Task: estimate the RPBE on r²SCAN geometries result for an Be atom dissolved interstitially in amorphous W<sub>50</sub>Si<sub>20</sub>N<sub>30</sub> (relaxed from the largest voids, site-averaged) (remark: the same calculation in r2SCAN missed its lab check; a learned potential made the glass; single hops understate the barrier to diffusion).
Answer: barrier of the easiest single hop 0.90 eV and solution energy at the easiest hop's saddle (against bulk Be) 0.58 eV

Task: estimate the HSE06 on r²SCAN geometries result for an extra Y atom in amorphous AlN (Fermi level at mid-gap) (remark: not checked against measurements; a learned potential made the glass).
Answer: most stable charge state 1 e

Task: estimate the ωB97X-D3(BJ) result for the gas-phase protolysis MoHCp(CO)3 + HI → MoCpI(CO)3 + H2.
Answer: reaction entropy at 298 K and 1 bar -33.1 J/(mol K) and zero-point contribution to the reaction enthalpy -4.3 kJ/mol

Task: estimate the rev-vdW-DF2 result for a van der Waals heterobilayer of ZnBr<sub>2</sub> (CdI<sub>2</sub> structure) on SnSe<sub>2</sub>, antiparallel, in AbC AcB stacking (stacking listed bottom to top, anions in uppercase, layers strained to a common in-plane lattice constant) (remark: not checked against measurements).
Answer: valence band maximum relative to the vacuum above -5.936 eV and conduction band minimum relative to the vacuum above -5.260 eV

Task: estimate the HSE06 on r²SCAN geometries result for an In atom (neighbours O at 2.09, 2.16, 2.16, 2.31 and 2.57 Å; nearest metal Ga at 3.18 Å; 2.05 Å from the defect) with the most spin in its sphere at an O vacancy with one H 3.6 Å away (charge 0; as H on metal; the missing O was bonded to 1 In, 1 Ga and 2 Zn; the metals nearest to the vacant site are In at 2.0 Å, In at 2.0 Å, Zn at 2.1 Å, Ga at 2.6 Å and Zn at 3.3 Å) in amorphous oxide with a metal composition of In:Ga:Zn = 1:1:2 (remark: not checked against measurements; a learned potential made the glass; it may ionize in a larger cell; this method's Ga and In couplings were 30 to 70% too small in two measured radicals; the isotropic part lacks core polarization; this form is never the stable one in HSE06).
Answer: isotropic ¹¹⁵In hyperfine coupling 2199 MHz, principal ¹¹⁵In hyperfine value (smallest in size) 2145 MHz, principal ¹¹⁵In hyperfine value (middle in size) 2149 MHz and principal ¹¹⁵In hyperfine value (largest in size) 2304 MHz

Task: estimate the r²SCAN+rVV10 result for wurtzite AlN with Be on 25% of the cation sites and Ge on 25% of the cation sites (stress-free, one quasi-random Al24Be12Ge12N48 cell, uniform polarization reversal through the layered hexagonal structure).
Answer: mean travel of the anions relative to the cations 1.196 Å and effective charge of an anion over its travel -2.96 e

Task: estimate the rev-vdW-DF2//r²SCAN+rVV10 result for the reaction Y(CH3)2* + F* + CH4(g) → Y(CH3)3* + HF(g) at the added Y atom (originally bonded to 6 F) on YF3(010) with one added YF3 unit (1.66 nm² cell) (remark: not checked against measurements).
Answer: reaction energy of the ligand's uptake 3.16 eV

Q: What does BEEF-vdW on rescaled rev-vdW-DF2 geometries give for Ag at one Si site 4.5 Å deep in the Si-terminated hexagonal MoSi<sub>2</sub>(10-11) slab (remark: the same calculation in rev-vdW-DF2 missed its lab check on pure metals)?
A: The substitution energy (Ag taken from solid Ag, Si returned to solid Si) is 2.74 eV.

Task: estimate the one-shot HSE06 on r²SCAN+rVV10 orbitals and geometries result for a substrate-free HfO<sub>2</sub> film 8 cation layers thick, cut parallel to the (112) plane of the tetragonal P42/nmc crystal (indices based on a 3.6 × 3.6 × 5.2 Å unit cell, F substituted for 3 O per 36 Å² on each face, 2 F per O removed) (remark: not checked against measurements; the bare film is only metastable; it may have no barrier to the lower form; only metastable).
Answer: change in ionisation energy from the bare film (from the bulk band edge, mean of both faces) 3.82 eV

Task: estimate the HSE06 hybrid DFT result for a substitutional Cd impurity at the Al site in Al<sub>2</sub>SbAs in P-4m2, tetragonal (alloy with ordered site occupancies).
Answer: distance from the Cd atom to its nearest neighbour, As (charge 0) 2.60 Å, displacement of the Cd atom from the lattice site (charge 0) 0.13 Å, distance from the Cd atom to its nearest neighbour, As (charge -1) 2.63 Å and displacement of the Cd atom from the lattice site (charge -1) 0.05 Å

Task: estimate the PBEsol on r²SCAN+rVV10 geometries result for La/Sc co-doped BaTiO<sub>3</sub> perovskite (1 La replacing Ba and 1 Sc replacing Ti per 8 f.u.) (stress-free crystal modeled by one SQS with R3m symmetry, pseudocubic lattice constants a ≤ b ≤ c) (remark: this method missed its lab check).
Answer: optical permittivity along a 5.84, optical permittivity along b 5.84 and optical permittivity along c 5.84

Q: What does harmonic transition-state theory on optB88-vdW//rev-vdW-DF2 give for the reaction HCOOH* → HCOO* + H* on Rh(111) precovered with 1.3 hfac per nm² (1.57 nm² cell, hfac: hexafluoroacetylacetonate) (remark: the same calculation in rev-vdW-DF2 missed its lab check on clean surfaces' barriers; any barrier to entering the layer is left out)?
A: The log10 of the reaction probability per collision from the gas (300 °C, if the layer doesn't block it) is 0.0.